Ta at an interstitial site (Ta_i) in α-GaN (lowest formation energy configuration for each q) was studied in HSE06 hybrid DFT (remark: the same atoms are lower as another defect; not checked against measurements), where its (+3/+2) charge transition level above the VBM at -1.5% hydrostatic volume change equals 2.203 eV, its (+3/+2) charge transition level above the VBM at +1.5% hydrostatic volume change equals 2.188 eV, its ε(+3/+2) − E_VBM at +2% biaxial (001) strain equals 2.237 eV, its ε(+3/+2) − E_VBM for the lowest-energy orientation under [100] uniaxial stress at -1% strain equals 2.116 eV and its ε(+3/+2) − E_VBM for the lowest-energy orientation under [100] uniaxial stress at +1% strain equals 2.202 eV.

Within transition-state theory on optB88-vdW//r²SCAN+rVV10 (no better than guessing on published processes), the initial uptake of tricarbonyl(2,3-dimethylbutadiene)ruthenium after the inhibitor butylphosphonic acid (100 Pa; a layer with a one-molecule gap in each cell wherever it stays) on pristine Ru(0001) compared to a-SiO2 with a surface OH density of 4.1 per nm² (under 10 Pa of precursor) (remark: r2SCAN+rVV10 missed its lab check on sticking probabilities; first steps on ideal surfaces, not a film's selectivity; one patch of a glass that a learned potential made; the slab has a lower form; this approach missed its lab check on selectivity; uptake on Ru(0001) is rough; uptake on SiO2 may be too high) is found to have a decadic logarithm of the uptake rate ratio r(Ru(0001))/r(SiO2) at 150 °C of -19.6 and a decadic logarithm of the uptake rate ratio r(Ru(0001))/r(SiO2) at 250 °C of -16.2.

P on the W site at the coincidence interface between tetragonal WSi2(110) and Ti-terminated TiN(111) (areal solute density 1/0.71 nm⁻², commensurate 4:9 surface cells, θ = 0.2°, ε(TiN) = 1.2%, 0.4%) was studied in r2SCAN meta-GGA (remark: this method missed its lab check; an idealized interface, with no sites tried inside the TiN; the conductor would break within itself first), where its Rice-Wang strengthening energy per solute atom (positive = strengthening, negative = embrittling), solute remaining on the TiN surface equals -2.74 eV and its change in work of separation per unit area, solute on the TiN fracture surface equals -0.62 J m-2.

Within ωB97M-V/SMD//B3LYP-D4, the first intermediate in the aqueous cleavage of the B-O bond of BF2-OSi(OH)3 (a cluster model of borosilicate glass) by HF with H3O⁺ (3 further explicit waters, etchant at 1 mol/L, its parts already together, associative path; at this point: adduct) is found to have a B-O Wiberg bond order (bond to the leaving group) of 0.80, an IAO charge on the central B atom of 1.07 e and an intrinsic atomic orbital (IAO) charge of the departing oxygen of -0.92 e.

C adatom layer on the (10-11) face of ruthenium (periodic surface cell of 0.93 square nanometres) was studied in rev-vdW-DF2 (remark: the surface itself rearranges), where its average formation energy per adsorbate at a coverage of 11.9 nm⁻², relative to gas-phase CH4 and H2 equals 1.61 eV, its average formation energy per adsorbate at a coverage of 13.0 nm⁻², relative to gas-phase CH4 and H2 equals 1.65 eV and its average formation energy per adsorbate at a coverage of 15.1 nm⁻², relative to gas-phase CH4 and H2 equals 1.76 eV.

Within ωB97M-V/SMD//B3LYP-D4, the aqueous reaction H3PO4 + W(O)2(OH)(OW(O)2(OH)) → W(O)2(OH)(OP(O)(OH)2) + W(O)2(OH)2 (undissociated molecules at 1 mol/L in pure water, no explicit solvent) (remark: checked against only a few measurements) is found to have a change in Gibbs energy on reaction at 25 °C of 14.0 kJ/mol and a reaction electronic energy of 14.9 kJ/mol.

BuOH adsorbed on bare RuO2(110) (undissociated, 0.85 molecules/nm²) was studied in r²SCAN+rVV10 (remark: the slab's magnetism is unchecked; the slab's magnetism is probably much exaggerated), where its shortest bond length between an O atom of the adsorbate and an Ru atom of the surface equals 2.13 Å, its shortest bond length between an H atom of the adsorbate and an Ru atom of the surface equals 2.01 Å, its shortest hydrogen bond (O-H···O), adsorbate H to acceptor equals 1.89 Å, its largest Δd(O-H) on adsorption equals 0.025 Å, its largest Δd(C-H) on adsorption equals 0.025 Å and its largest Δd(C-O) on adsorption equals 0.020 Å.

adsorbed MoO2Cl2 on rutile SnO2(110) after fluorination to 4.7 terminal plus 4.7 bridging F per nm² (coverage 0.78 per nm², reacted: MoO2FCl2 (with F from the surface, on F and Sn)) was studied in HSE06-D3//r²SCAN+rVV10 (remark: not checked against measurements; depends on the slab's thickness; other products may be lower), where its energy change on reactive adsorption of the gas-phase molecule (negative if exothermic) equals -0.82 eV.

An O atom (bonded to 3 In and 1 Zn; 2.53 Å from the defect) at interstitial H (charge +1; as a hydroxyl; nearest metals Zn at 2.4 Å, In at 2.5 Å, In at 2.6 Å, In at 2.7 Å and In at 2.7 Å) in amorphous mixed oxide of indium, gallium and zinc in the atomic proportions 4:1:1 was studied in r2SCAN meta-GGA (remark: not checked against measurements; a learned potential made the glass; without the cell's charged background, about 0.2 eV higher per unit of positive charge; with the core hole its sign may differ), where its O 1s XPS binding energy shift (initial-state approximation) referenced to the mean of all O sites in the defect-free film equals 0.12 eV and its change in the atom's initial-state O 1s binding energy on introducing the defect equals -0.06 eV.

Within r²SCAN+rVV10, the ligand transfer F* + AlCl(CH3)2 → Cl* + AlF(CH3)2, which hands Cl to a top Hf atom (originally bonded to 5 F and 3 O) on fluorinated monoclinic HfO2(-111), with 18.3 F per nm² (1.31 nm² cell) (remark: this method missed its lab check on barriers; a lower path may exist; the ligand ends on another atom; the starting site has a lower form; the surface is metastable, as it has a lower form) is found to have an overall barrier including desorption (largest rise from any state to a later one) of 1.59 eV.

Within r2SCAN meta-GGA, Sc-site Cl at the [001] symmetric tilt Σ5 (310) boundary in the L1₂ intermetallic Al3Sc (one solute per 1.06 nm² of boundary area) (remark: not checked against measurements) is found to have a minimum segregation energy over all sites, relative to a substitutional site in bulk Al3Sc (negative if bound) of -1.96 eV.

Within r²SCAN with semicore states, an O atom (bonded to 2 Ga and 2 Zn at 1.87 to 2.12 Å) in amorphous mixed oxide of indium, gallium and zinc in the atomic proportions 1:1:4 (pristine structure from quench run 2) (remark: such values missed their lab check; a learned potential made the glass) is found to have an electric quadrupole coupling constant C_Q of the O-17 nucleus of 2.89 MHz.

Within r2SCAN meta-GGA, a Zn atom (neighbours O at 1.91, 2.00 and 2.03 Å; nearest metal Zn at 2.90 Å; 2.0 Å from the defect) at an O vacancy (charge +1; the missing O was bonded to 2 Ga and 2 Zn; nearest metals Ga at 1.8 Å, Zn at 2.0 Å, Zn at 2.3 Å, Ga at 2.4 Å and Ga at 3.6 Å) in non-crystalline InGaZnO4 formed by cooling at 3 kelvin per picosecond (remark: a learned potential made the glass; this form is never the stable one in HSE06) is found to have a site-projected s spin magnetisation (PAW sphere) of 0.018 electrons, a l = 1 projected spin population in the atom's PAW augmentation sphere of 0.028 electrons and an atomic d spin population ρd within the PAW radius of 0.018 electrons.

A Zn atom (neighbours O at 1.94, 1.95 and 2.06 Å; nearest metal Zn at 2.85 Å; 1.8 Å from the defect) at an O vacancy (charge +1; the missing O was bonded to 1 In, 1 Ga and 2 Zn; nearest metals Ga at 1.7 Å, Zn at 1.8 Å, Zn at 2.0 Å, In at 2.6 Å and Zn at 3.3 Å) in amorphous mixed oxide of indium, gallium and zinc in the atomic proportions 5:1:6 was studied in LAK on r²SCAN geometries (remark: not checked against measurements; a learned potential made the glass; the isotropic part lacks core polarization; this form is never the stable one in HSE06), where its ⁶⁷Zn isotropic hyperfine parameter A_iso equals 102 MHz, its principal value of A(⁶⁷Zn) with the smallest magnitude equals 92.0 MHz, its ⁶⁷Zn hyperfine tensor eigenvalue of second-largest magnitude equals 95.0 MHz and its largest-magnitude ⁶⁷Zn A-tensor principal component equals 117 MHz.

An ordered monolayer of the sulfonic acid C6H6O3S (R-SO3H → RSO3* + ½ H2, R = phenyl) on adsorbate-free W(110) surface was studied in optB88-vdW on rev-vdW-DF2 geometries (remark: this kind of calculation missed its lab check), where its most stable coverage by energy per molecule (among 3.54, 4.04 and 4.72) equals 4.72 molecules/nm².

A Zn atom (bonded to 4 O; 3.05 Å from the defect) at interstitial H (charge -1; as H on metal; nearest metals Zn at 1.7 Å, Zn at 1.9 Å, Zn at 2.3 Å, Zn at 2.8 Å and Zn at 3.0 Å) in a-GaZnO (Ga:Zn = 1:1) was studied in LAK on r²SCAN geometries (remark: such values missed their lab check; a learned potential made the glass; usually not the lowest form at this charge; includes a lasting rearrangement of the glass), where its zinc-67 quadrupolar coupling C_Q equals -32.5 MHz.